First-principles data

Task: estimate the SevenNet-l3i5+D3(BJ) (machine-learned potential) result for K2FeGeTe4 (I-42m, tetragonal) (uniaxial [001] strain of -1%).
Answer: lowest optical phonon at the zone centre (negative if imaginary) 37.39 cm⁻¹

Q: What does r²SCAN give for ZnTa3B8 (P6/mmm, hexagonal) (at the lattice parameters of MgTa3B8)?
A: The density of states within about 0.4 eV of the Fermi level is 0.221 states/eV per atom.